Simulation summary

rhombohedral Ni₄Ga₃Si [R3, rhombohedral] was studied in r2SCAN, where its *CO adsorption energy ΔE from r2SCAN equals -1.71 eV.
Within r2SCAN, the (0 0 1) facet of tetragonal TiV₂N [P4/nmm, tetragonal] is found to have a *CO adsorption energy ΔE from r2SCAN of -0.79 eV.
Within r2SCAN, trigonal Ti₆O [P3̄1c, trigonal] (remark: −4.47 eV on another face) is found to have a *CO adsorption energy ΔE from r2SCAN of -3.838 eV.
Within r2SCAN, the (2 1 0) facet of orthorhombic MnPd₂ [Pnma, orthorhombic] (slab: large) is found to have a *CO adsorption energy ΔE from r2SCAN of -1.42 eV.
Within r2SCAN, the (001) surface of Ta2NbAu2 [I4/mmm] is found to have a *CO adsorption energy ΔE from r2SCAN of -1.10 eV.
Hf2MoSi2 [P4/mbm] was studied in r2SCAN, where its *CO adsorption energy ΔE from r2SCAN equals -2.493 eV.
Within r2SCAN, the (101) surface of L10 CoPt [P4/mmm] is found to have a *CO adsorption energy ΔE from r2SCAN of -1.67 eV.
Within r2SCAN, tetragonal SrPd₄Si₂ [P4₂/mnm, tetragonal] (remark: −1.39 eV on another face) is found to have a *CO adsorption energy ΔE from r2SCAN of -1.686 eV.